{"compound": "GaAs0.511Sb0.489", "space_group": "F-43m", "system": "random mixed crystal", "method": "DFT-HSE06", "band gap from the valence band maximum to the conduction band edge at L [eV]": 1.24}
{"compound": "IrSb0.75As2.25", "space_group": "Im-3", "system": "random mixed crystal", "method": "DFT-HSE06", "band gap from the valence band maximum to the conduction band edge at P [eV]": 0.70, "separation between the VBM and the conduction-band edge close to wave vector (0.23, 0.21, 0) [eV]": 0.75}
{"compound": "Mo0.359W0.641S2", "space_group": "R3m", "system": "random alloy", "method": "DFT-HSE06", "separation between the VBM and the conduction-band edge close to wave vector (0.18, 0.18, 0) [eV]": 1.56}
{"compound": "Sb1.533Bi0.467Te3", "space_group": "R-3m", "system": "random mixed crystal", "method": "DFT-HSE06", "separation between the VBM and the conduction-band edge close to wave vector (0, 0.07, 1.04) [eV]": 0.65, "separation between the VBM and the conduction-band edge close to wave vector (0.07, 0.07, 0) [eV]": 0.74, "bandgap to the lowest conduction state at the zone-edge wave vector (0.5, 0, 0.5) [eV]": 0.76, "separation between the VBM and the conduction-band edge close to wave vector (0.23, 0, 0.8) [eV]": 0.86}
{"compound": "SnSe0.75S0.25", "space_group": "Pnma", "system": "random mixed crystal", "method": "DFT-HSE06", "bandgap to the zone-center conduction band edge [eV]": 1.32, "separation between the VBM and the conduction-band edge close to wave vector (0, 0.49, 0.12) [eV]": 1.37, "separation between the VBM and the conduction-band edge close to wave vector (0, 0, 0.16) [eV]": 1.45}
{"compound": "CuBSe0.219S1.781", "space_group": "I-42d", "system": "random mixed crystal", "method": "DFT-HSE06", "separation between the VBM and the conduction-band edge close to wave vector (0.23, 0, 1) [eV]": 2.97}
{"compound": "WSe1.25S0.75", "space_group": "P63/mmc", "system": "random mixed crystal", "method": "DFT-HSE06", "band gap from the valence band maximum to the conduction band edge at K [eV]": 1.73}
{"compound": "ZrS2.25Te0.75", "space_group": "P21/m", "system": "random mixed crystal", "method": "DFT-HSE06", "separation between the VBM and the conduction-band edge close to wave vector (0.11, 0, −0.3) [eV]": 1.26, "bandgap to the lowest conduction state at the zone-edge wave vector (0.5, 0, 0) [eV]": 1.35, "separation between the VBM and the conduction-band edge close to wave vector (0.22, 0, −0.02) [eV]": 1.48}
{"compound": "Ge0.625Sn0.375S", "space_group": "Pnma", "system": "random alloy", "method": "DFT-HSE06", "bandgap to the zone-center conduction band edge [eV]": 1.67, "separation between the VBM and the conduction-band edge close to wave vector (0, 0.48, 0.09) [eV]": 1.68, "separation between the VBM and the conduction-band edge close to wave vector (0, 0.38, 0.22) [eV]": 1.75}
{"compound": "CuAlSe0.75Te1.25", "space_group": "I-42d", "system": "random mixed crystal", "method": "DFT-HSE06", "separation between the VBM and the conduction-band edge close to wave vector (0.06, 0, 1) [eV]": 2.36}